Calculations on Ag3Cu3Mn2O10 (C2/m) with r2SCAN+U yield a formation energy of -0.98 eV per atom.
Calculations on LiGaVO$_{4}$ (No. 15) with r2SCAN+U yield a calculated least direct gap of 1.15 eV.
Calculations on Ta$_{2}$Be$_{3}$C$_{4}$ (No. 194) with r²SCAN yield a volume of 9.5 Å³ per atom.
Calculations on KCuVF$_{7}$ (No. 15) with r2SCAN+U yield a formation energy of -2.73 eV per atom.
With r²SCAN, we obtain for NaVCl$_{3}$ (No. 63) a magnetic moment of 0.00 μB per atom.
Calculations on K2LiCoF6 (C2/m) with r2SCAN+U yield a magnetic moment of 0.00 μB per atom.
Calculations on Ti$_{5}$SiSb$_{2}$ (No. 140) with GGA-PBE yield a formation energy of -0.64 eV per atom.
Calculations on LaCoNiB$_{2}$ (No. 119) with r²SCAN yield a density of 7.00 g/cm³, an energy above competing phases of 37 meV/atom, a cohesive energy of 5.57 eV/atom and a states at Fermi level of 0.37 per eV per atom.
Calculations on KMn$_{4}$NCl$_{6}$ (No. 216) with a learned potential yield a height above the crystal of the lowest other structure that a search finds, as a learned potential, and not DFT, relaxes both of -32 meV per atom.
With HSE, we obtain for Mg$_{3}$NiO$_{4}$ (No. 221) a volume of 9.2 Å³ per atom.
Calculations on CsRb$_{2}$Au$_{3}$Te$_{3}$ (No. 167) with HSE yield a calculated band gap of 2.47 eV.
Calculations on Ba$_{2}$ScO$_{3}$F (No. 107) with HSE yield a calculated band gap of 5.04 eV.
Calculations on Fr$_{2}$MnFeCl$_{6}$ (No. 164) with r2SCAN+U+rVV10 yield a largest atomic moment of 4.47 μB, a magnetisation of 0.00 T and a lead of parallel spins over the best other order of -1 meV per magnetic atom.
Calculations on NaBa$_{4}$As$_{3}$O (No. 140) with r2SCAN+rVV10 yield a volume of 29.8 Å³ per atom.
With HSE, we obtain for NaGdS$_{2}$ (sodium gadolinium sulfide) (No. 166) a density of 4.34 g/cm³.
With r²SCAN, we obtain for CaYAu2Si2 (P-6m2) a volume of 21.1 Å³ per atom.